A (1 0 3) slab of Zn2Ag2Sc3 (Immm, No. 71) was studied in r2SCAN meta-GGA, where its E_vac − E_F equals 3.25 eV. In2O3 (Pnma, No. 62) was studied in HSE06 hybrid DFT, where its computed bandgap energy equals 1.68 eV. Experiment gives In2O3 (cubic, Ia-3) a band gap of 2.8 eV. Al3Au2Pd3Ni (I4mm, No. 107) was studied in r2SCAN meta-GGA, where its bulk elastic modulus equals 166 GPa. A (1 1 2) slab of AlZnCu2Pt4 (P4/mmm, No. 123) was studied in r2SCAN meta-GGA (remark: on (112), O next to Al, H to Pt), where its kinetic barrier to dissociation of surface-bound H2O with the r2SCAN meta-GGA equals 0.45 eV and its H2O dissociation TS energy (r2SCAN) equals -0.25 eV. A (10-10) slab of Cr2Ti3Ge3 (P63/mcm, No. 193) was studied in r2SCAN meta-GGA, where its E_vac − E_F equals 4.93 eV. Ga2AlSe2S2 (P63/mmc) was studied in r²SCAN+rVV10, where its net spin moment equals 0.00 Bohr magnetons per atom. Within r²SCAN+rVV10, SnAg2SeS2 (Cmc21, No. 36) is found to have a shear elastic modulus of 11 GPa and a modulus of elasticity of 30 GPa. HfFe8Si4 (Immm) was studied in r2SCAN meta-GGA, where its bulk elastic modulus equals 168 GPa. Within r²SCAN+U ΔSCF, scaled to measurement, CaBaSiO4 (P212121, No. 19) is found to have an estimated position of the lowest-energy 4f–5d absorption of trivalent cerium of 3.40 eV. Within r2SCAN meta-GGA, Hf2MgLiB5 (P-3m1, No. 164) is found to have an E_form of -0.76 eV per atom. CuSr2SiI (P63/mmc, No. 194) was studied in r²SCAN+rVV10, where its mass density equals 4.59 g cm⁻³, its cohesive energy E_c equals 3.79 eV per atom and its N(E_F) equals 0.296 per eV per atom. The (01-13) surface of YThBeAl2Si3 (P3m1) was studied in DFT-LDA, where its surface energy γ equals 1.26 J/m2. Within r2SCAN meta-GGA, the nitrogen interstitial in Al2Ca5 (Ibam, No. 72) is found to have an E_b of one added N atom of 2.46 eV, a relaxation volume Ω_rel of an interstitial nitrogen atom of -7.3 Å3 and a change in total magnetic moment of the cell on adding one N atom of 0.67 μB. Within r²SCAN+rVV10, In3Pt2Rb (P4/nmm, No. 129) is found to have an atomic volume of 25.0 Å³ per atom. Zn2TeSe (I-42d, No. 122) was studied in r²SCAN+rVV10, where its shear elastic modulus equals 27 GPa and its modulus of elasticity equals 71 GPa. Interstitial H in Ta3Re (Fm-3m) was studied in r2SCAN meta-GGA, where its E_b of one added H atom equals 0.01 eV, its relaxation volume Ω_rel of an interstitial hydrogen atom equals 3.2 Å3 and its change in total magnetic moment of the cell on adding one H atom equals 0.00 μB. A (0 0 1) slab of Pd4Sb (I4/m, No. 87) was studied in r2SCAN meta-GGA, where its E_vac − E_F equals 4.83 eV. Cu16TlB15S32 (P-4, No. 81) was studied in B3LYP, where its net spin moment equals 0.00 Bohr magnetons per atom. A (1 0 -1) slab of Sn4RhLa4 (C2/m, No. 12) was studied in r2SCAN meta-GGA, where its E_vac − E_F equals 2.93 eV. Within HSE06 hybrid DFT, LiNaO (Pnma, No. 62) is found to have a computed direct gap E_g^dir of 5.43 eV. Within DFT (PBEsol), a neutral nitrogen vacancy in delta′-Ti2N (N-rich) is found to have a defect formation enthalpy ΔH_f of 4.92 eV. Within r2SCAN meta-GGA, CdS (P63/mmc) is found to have a r2SCAN-calculated ε_inf of 7.86. Experiment gives CdS (wurtzite, P63mc) an electronic permittivity of 5.31. SnAlNaP2 (P3m1, No. 156) was studied in r²SCAN+rVV10, where its net spin moment equals 0.00 Bohr magnetons per atom. Within r2SCAN meta-GGA, RhTiLiGe (F-43m, No. 216) is found to have a shear elastic modulus of 77 GPa and a modulus of elasticity of 198 GPa.